DFT results

| Compound | Symmetry | Functional | Remark | Alloy formation enthalpy from the F$\bar{4}$3m parent compounds GaN and GaP [meV/atom] |
|---|---|---|---|---|
| Ga4 N1 P3 | P$\bar{4}$3m | PBEsol | doubtful: it includes the strain energy of another functional's geometry | 151.4 |